Compound	System	Method	Remark	Initial-state O 1s binding-energy shift (relative to its element's mean in the defect-free film) [eV]	Initial-state O 1s binding-energy shift (relative to the same atom without the defect) [eV]
a-InGaZnO4 model prepared by cooling at 270 K/ps	O atom (bonded to 1 Ga and 2 Zn; 3.10 Å from the defect) at an O vacancy holding one H (charge +1; as H on metal; the missing O was bonded to 2 In and 2 Zn; nearest metals Zn at 2.0 Å, Zn at 2.0 Å, In at 2.1 Å, Zn at 3.2 Å and Ga at 3.3 Å)	DFT-r2SCAN	not checked against measurements; a learned potential made the glass; includes a lasting rearrangement of the glass; without the cell's charged background, about 0.2 eV higher per unit of positive charge; with the core hole its sign may differ	-0.46	0.04